Simulation summary

C16H13N3O2 in P-1 by r2SCAN+rVV10 shifted to the HSE06 gap → optical absorption edge at 1 μm⁻¹ (direct transitions only) 2.85 eV, computed offset of the absorption onset above the band gap 0.05 eV, optical absorption edge at 10 μm⁻¹ (direct transitions only) 3.62 eV, direct absorption coefficient at 589 nm 0.00 per μm, ideal solar conversion efficiency of a 0.5 micron thick PV cell without phonon-assisted absorption 4.3 %
InPt₂Y in Amm2, orthorhombic by r²SCAN → mean Bader atomic volume of yttrium 14.3 Å3, mean Bader atomic volume of platinum 24.5 Å3, mean Bader atomic volume of indium 18.5 Å3
AlAu₄Mn₂Mg in P4/mmm, tetragonal by r²SCAN → mean atoms-in-molecules (AIM) charge on Mg 1.63 e, mean atoms-in-molecules (AIM) charge on Mn 0.95 e, mean atoms-in-molecules (AIM) charge on Au -1.32 e, mean atoms-in-molecules (AIM) charge on Al 1.76 e
IrBa₂O₄ in I4/mmm, tetragonal by r²SCAN → spectral extent of optical hyperbolicity 0.94 eV, mean imaginary part of the interband dielectric function from 800 to 2500 nm 0.04
CoLi₂Rb₂O₄ in P1̄, triclinic by r2SCAN+U shifted to the HSE06 gap → refractive index at 589 nm in a direction 30° from the b axis 1.83, RI at 589 nm (vibration direction 27° from a) 1.90, principal refractive index at 589 nm (axis nearly normal to the ab plane) 1.96
UCs₂S₃ in C2/m, monoclinic by r2SCAN+rVV10 → separation of the two highest valence bands in the VBM spin channel 0.00 eV
MoWTa in Fmm2, orthorhombic by r²SCAN → main component V_zz of the EFG tensor at Mo -1.62 ×10²¹ V/m², molybdenum electric field gradient (EFG) asymmetry parameter 0.88, magnitude of the Mo quadrupole coupling constant 0.859 MHz, frequency of the uppermost Mo NQR line 0.232 MHz
TiNa₂Te₃O₁₂ in C2/m, monoclinic by r²SCAN → effective mass of electrons 0.55 m0
YCa in P3̄m1, trigonal by r²SCAN → Re ε_r at 633 nm wavelength -5.9, imaginary part of the dielectric function at 633 nm 15
PtPdLa₂ in Amm2, orthorhombic by r²SCAN → main component V_zz of the EFG tensor at Pd 5.51 ×10²¹ V/m², palladium electric field gradient (EFG) asymmetry parameter 0.64, magnitude of the Pd quadrupole coupling constant 88.0 MHz, frequency of the uppermost Pd NQR line 24.7 MHz
MnCa₂LiH₆ in Fm3̄m, cubic by HSE06 → computed minimum direct band gap 3.57 eV, computed E_g^SOC 3.56 eV
Zn₆AgFe in P4/mmm, tetragonal by r²SCAN → d ln μ/d ln V of the magnetic moment μ 0.82, bulk modulus of elasticity 108 GPa
C8H7N3O3S in P-1 by r²SCAN → r2SCAN E_g w/o SOC 2.97 eV
Sr2SnSbAs in P21/m by r2SCAN+rVV10 → m_h* (∥ b) 1.1 m0, effective hole mass along a direction 14° from the a axis 2.6 m0, hole mass 14° off the ab-plane normal 3.1 m0
NiHf₂Ge in P2₁/m, monoclinic by r²SCAN → Hf 5d PDOS at E_F (states/eV/Hf atom) 0.80, Ni 3d PDOS at E_F (states/eV/Ni atom) 0.45, Ge 4s PDOS at E_F (states/eV/Ge atom) 0.013, Ge 4p PDOS at E_F (states/eV/Ge atom) 0.18
WLuO₄Cl in C2/m, monoclinic by r²SCAN → d_NN(W–O) 1.75 Å, d_NN(Lu–O) 2.23 Å, d_NN(Lu–Cl) 2.66 Å